Calculated properties

Calculations on the Br3PbTl (110) surface in Cmcm (d_slab = 12.4 Å) with HSE06 yield an average nearest-neighbour interatomic distance of 2.977 Å, a separation of the film's two opposite outermost atomic planes of 11.16 Å and a separation of the closest pair of atoms of 2.804 Å.

With r2SCAN, we obtain for the SiV5 (010) surface in Cmmm (d_slab = 18.3 Å) an average nearest-neighbour interatomic distance of 2.522 Å, a separation of the film's two opposite outermost atomic planes of 16.26 Å and a separation of the closest pair of atoms of 2.430 Å.

With r2SCAN, we obtain for the (100) surface of IrRh2Zn in I-4m2 (5.7 Å film) an average nearest-neighbour interatomic distance of 2.619 Å, a separation of the film's two opposite outermost atomic planes of 4.003 Å and a separation of the closest pair of atoms of 2.582 Å.

With PBEsol, we obtain for the Fe13Si2 (001) surface in C2/m (d_slab = 14.0 Å) an average nearest-neighbour interatomic distance of 2.387 Å, a separation of the film's two opposite outermost atomic planes of 12.75 Å and a separation of the closest pair of atoms of 2.362 Å.

Calculations on a (100) surface slab of MoV6 (slab thickness ca. 9 Å, Miller indices {332} in the underlying cubic lattice, Ta substitution at the outermost V positions) with PBEsol yield an average nearest-neighbour interatomic distance of 2.515 Å, a geometric thickness (center to center of the outermost atoms) of 8.010 Å and a substituent–host nearest-neighbor distance in the film of 2.510 Å.

With r2SCAN, we obtain for the (010) surface of ScWO4 in Cmmm (6.9 Å film) an average nearest-neighbour interatomic distance of 1.969 Å, a separation of the film's two opposite outermost atomic planes of 6.322 Å and a separation of the closest pair of atoms of 1.939 Å.

With r2SCAN, we obtain for the AlCuPdZn (110) surface in F-43m (d_slab = 6.3 Å) an average nearest-neighbour interatomic distance of 2.554 Å, a separation of the film's two opposite outermost atomic planes of 4.441 Å and a separation of the closest pair of atoms of 2.516 Å.

Calculations on the (100) surface of La8AuZn2 in C2/m (9.0 Å film) with r2SCAN yield an average nearest-neighbour interatomic distance of 3.062 Å, a separation of the film's two opposite outermost atomic planes of 7.011 Å and a separation of the closest pair of atoms of 2.955 Å.

Calculations on a (110) surface slab of Ni2W (slab thickness ca. 11 Å, Miller indices {111} in the underlying cubic lattice, Fe substitution at the outermost Ni positions) with PBEsol yield an average nearest-neighbour interatomic distance of 2.514 Å, a geometric thickness (center to center of the outermost atoms) of 8.473 Å and a substituent–host nearest-neighbor distance in the film of 2.508 Å.

Calculations on the Ca2LaO6Sb (001) surface in P21/c (d_slab = 8.2 Å) with HSE06 yield an average nearest-neighbour interatomic distance of 2.066 Å, a separation of the film's two opposite outermost atomic planes of 7.541 Å and a separation of the closest pair of atoms of 1.897 Å.

With r2SCAN, we obtain for the GaRh2V (110) surface in P4/mmm (d_slab = 5.9 Å) an average nearest-neighbour interatomic distance of 2.540 Å, a separation of the film's two opposite outermost atomic planes of 4.611 Å and a separation of the closest pair of atoms of 2.464 Å.

Calculations on the MgSr5 (10-10) surface in R32 (d_slab = 6.0 Å) with PBEsol yield an average nearest-neighbour interatomic distance of 3.555 Å, a separation of the film's two opposite outermost atomic planes of 5.808 Å and a separation of the closest pair of atoms of 3.374 Å.

Calculations on the Ba2Bi2Cd (100) surface in Cmc21 (d_slab = 10.0 Å) with HSE06 yield an average nearest-neighbour interatomic distance of 3.136 Å, a separation of the film's two opposite outermost atomic planes of 8.139 Å and a separation of the closest pair of atoms of 2.896 Å.

Calculations on the AsAuBi (001) surface in P213 (d_slab = 13.1 Å) with r2SCAN yield an average nearest-neighbour interatomic distance of 2.643 Å, a separation of the film's two opposite outermost atomic planes of 11.46 Å and a separation of the closest pair of atoms of 2.534 Å.

Calculations on the (11-20) surface of InSnSb in R3m (6.3 Å film) with r2SCAN yield an average nearest-neighbour interatomic distance of 2.950 Å, a separation of the film's two opposite outermost atomic planes of 4.609 Å and a separation of the closest pair of atoms of 2.868 Å.

With PBEsol, we obtain for a (11-20) surface slab of C4VWZr2 (ca. 8 Å thick, outermost zirconium exchanged for tantalum) an average nearest-neighbour interatomic distance of 2.068 Å and a geometric thickness (center to center of the outermost atoms) of 6.510 Å.

With r2SCAN, we obtain for the (001) surface of Ti5VRh6 in Immm (12.1 Å film) an average nearest-neighbour interatomic distance of 2.570 Å, a separation of the film's two opposite outermost atomic planes of 10.53 Å and a separation of the closest pair of atoms of 2.477 Å.

Calculations on the (100) surface of Ir2CoZn in I-4m2 (3.7 Å film) with r2SCAN yield an average nearest-neighbour interatomic distance of 2.472 Å, a separation of the film's two opposite outermost atomic planes of 3.636 Å and a separation of the closest pair of atoms of 2.429 Å.

Calculations on the As2In5P3 (100) surface in C2 (d_slab = 9.4 Å) with r2SCAN yield an average nearest-neighbour interatomic distance of 2.580 Å, a separation of the film's two opposite outermost atomic planes of 8.190 Å and a separation of the closest pair of atoms of 2.398 Å.

Calculations on the (010) surface of Cu2HgSiS3Se in Cm (15.5 Å film) with HSE06 yield an average nearest-neighbour interatomic distance of 2.241 Å, a separation of the film's two opposite outermost atomic planes of 15.52 Å and a separation of the closest pair of atoms of 2.060 Å.

With HSE06, we obtain for the LiS2Y (100) surface in I41/amd (d_slab = 10.8 Å) an average nearest-neighbour interatomic distance of 2.629 Å, a separation of the film's two opposite outermost atomic planes of 8.420 Å and a separation of the closest pair of atoms of 2.567 Å.

Calculations on the Co3Mo2Si4 (010) surface in Imm2 (d_slab = 17.3 Å) with r2SCAN yield an average nearest-neighbour interatomic distance of 2.303 Å, a separation of the film's two opposite outermost atomic planes of 15.57 Å and a separation of the closest pair of atoms of 2.189 Å.

With r2SCAN, we obtain for the Ru5V3 (100) surface in Pbam (d_slab = 7.8 Å) an average nearest-neighbour interatomic distance of 2.413 Å, a separation of the film's two opposite outermost atomic planes of 6.687 Å and a separation of the closest pair of atoms of 2.279 Å.

With PBEsol, we obtain for a (100) surface slab of PdSb2Zr (≈8-Å-thick layer with the outermost Sb substituted by Sn, indices in the ordered crystal's lattice basis) an average nearest-neighbour interatomic distance of 2.794 Å, a geometric thickness (center to center of the outermost atoms) of 7.037 Å and a substituent–host nearest-neighbor distance in the film of 2.691 Å.